Simulation summary

Q: What does r2SCAN+rVV10 give for I-42d ZnSnSb2(100)/Fm-3m CaSe(100)?
A: The work of interfacial separation is 0.192 J/m^2, the shortest distance across the interface is 3.41 Å and the interface dipole potential is 0.266 eV.

Task: estimate the r2SCAN+rVV10 result for P63/mmc NiAs(10-11) on R-3m NaScO2(0001).
Answer: shortest distance across the interface 1.86 Å and interface dipole potential 3.90 eV

Task: estimate the r2SCAN+rVV10 result for Fm-3m Au(100)/R-3m Ba2NF(10-14) (remark: this method failed a lab check: work of separation).
Answer: work of interfacial separation 1.31 J/m^2

Q: What does r2SCAN+rVV10 with HSE06 band edges give for PdSe2 on WTe2?
A: The conduction band offset ΔE_c (positive if lower in WTe2) is -0.0301 eV.

Q: What does r2SCAN+rVV10 give for I4/m Ga2Te5(101)/F-43m ScPdSb(110)?
A: The work of interfacial separation is 1.15 J/m^2, the shortest distance across the interface is 2.65 Å and the interface dipole potential is 0.365 eV.

Task: estimate the r²SCAN result for the MoSi2/Ga2AsSb(110) interface.
Answer: interface energy 1.62 J/m^2

Task: estimate the r2SCAN+rVV10 result for Pm-3m MgAu(100)/P4/nmm PbBrF(001) (remark: this method failed a lab check: work of separation).
Answer: work of interfacial separation 0.629 J/m^2

Q: What does r²SCAN give for Pb3Ca2O8 in R-3m?
A: The in-plane strain for the best match to a 4H-SiC(0001) substrate without symmetry breaking is 5.9 %, the minimal coincident interface area (MCIA) with 4H-SiC(0001) at 2% tolerance is 246 Å², the lattice mismatch strain on 4H-SiC(0001) (best simple match that preserves symmetry) is 5.9 % and the epitaxial strain on 4H-SiC(0001) at the optimal simple lattice match is 5.9 %.